DFT results

| compound | system | theory | remark | strain energy relative to the unstrained cell [meV per formula unit] | in-plane stress (σ_xx + σ_yy)/2 (tensile positive) [GPa] | in-plane strain ε_a imposed through the basal lattice constant (tensile > 0) [%] | c-parameter misfit strain imposed on the film plane (+ tensile, − compressive) [%] |
|---|---|---|---|---|---|---|---|
| rutile TiO2 with 1 Hf for Ti in 8 formula units | (110) film clamped to the lattice of RuO2, space group Cm | r2SCAN+rVV10 | not checked against measurements; for one orientation of the dopants; its symmetry isn't settled | 76.3 | 1.2 | -3.35 | 4.00 |